Simulation summary

SnGe<sub>3</sub>Si<sub>6</sub> (I-4m2, #119), -3% [110] uniaxial strain, lateral dimensions fixed by PET-MAD-S 1.6 (machine-learned potential) -> softest optical mode frequency at q = 0 (negative if unstable) 66.32 cm^-1
YLaAl2O6 (R-3) by r2SCAN -> softest optical mode frequency at q = 0 (negative if unstable) 116.6 cm^-1, mean clamped-ion dielectric constant 3.355, isotropically averaged refractive index n(λ → ∞) 1.832, double refraction (n<sub>e</sub> − n<sub>o</sub>) 0.055
CuBiOTe (P4/nmm), -1.5% uniaxial strain along [100] by PBEsol -> softest optical mode frequency at q = 0 (negative if unstable) 49.91 cm^-1
GaAl<sub>3</sub>P<sub>2</sub>Sb<sub>2</sub> (R3m, #160), +2.4% shear, axes [11-20] and [1-100] by GAM -> softest optical mode frequency at q = 0 (negative if unstable) 49.44 cm^-1
TeCl<sub>3</sub> (Cm, #8) by rVV10 -> softest optical mode frequency at q = 0 (negative if unstable) 42.33 cm^-1
VNi<sub>2</sub>Al (Fm-3m, #225) by r2SCAN -> softest optical mode frequency at q = 0 (negative if unstable) 126.2 cm^-1
In<sub>4</sub>GaAl<sub>3</sub>P<sub>8</sub> (I-4m2, #119) by PET-MAD-S 1.6+D3(BJ) (machine-learned potential) -> softest optical mode frequency at q = 0 (negative if unstable) 54.90 cm^-1, average lattice thermal conductivity at 300 K 28.42 W/m-K, in-plane (⊥ c) lattice thermal conductivity at 300 K 29.54 W/m-K, κ<sub>L</sub> along the c axis at 300 K 26.18 W/m-K, isotopically pure lattice thermal conductivity κ<sub>pure</sub> at 300 K, averaged over x, y and z 28.59 W/m-K
Mg2EuAs2 (P-3m1), -1.5% biaxial strain in the (0001) plane, other dimensions held by r2SCAN -> softest optical mode frequency at q = 0 (negative if unstable) 103.0 cm^-1
In2Ga2PAs3 (R3m), at 2 GPa by r2SCAN -> softest optical mode frequency at q = 0 (negative if unstable) 38.97 cm^-1
Ti4RhCu (Cmmm) by r2SCAN -> softest optical mode frequency at q = 0 (negative if unstable) 117.5 cm^-1
Hg<sub>2</sub>Zn<sub>3</sub>S<sub>2</sub>Te<sub>3</sub> (R3m, #160), +4.5% shear, axes [1-100] and [11-20] by PBEsol (remark: doubtful: differences from other cells or methods may come from unequal k-meshes, smearings or other settings) -> softest optical mode frequency at q = 0 (negative if unstable) 17.17 cm^-1
SnSe (tin monoselenide) (P3m1, #156), (0001)-plane biaxial strain: -1.2% by r2SCAN+rVV10 -> softest optical mode frequency at q = 0 (negative if unstable) 148.5 cm^-1
K<sub>2</sub>PdH<sub>6</sub> (Fm-3m, #225) by LDA -> softest optical mode frequency at q = 0 (negative if unstable) 124.1 cm^-1, mean clamped-ion dielectric constant 3.126, isotropically averaged refractive index n(λ → ∞) 1.768, double refraction (n<sub>e</sub> − n<sub>o</sub>) 0.000
GaIn<sub>3</sub>N<sub>3</sub>As (P3m1, #156) by HSE12s -> softest optical mode frequency at q = 0 (negative if unstable) 36.36 cm^-1
LiTlS (P3m1, #156), +2.25% shear, axes [0001] and [1-100] by PBEsol -> softest optical mode frequency at q = 0 (negative if unstable) 106.8 cm^-1, mean clamped-ion dielectric constant 7.450, isotropically averaged refractive index n(λ → ∞) 2.729
Sr2Nb2Se7 (Cmc21) by PBEsol -> softest optical mode frequency at q = 0 (negative if unstable) -76.74 cm^-1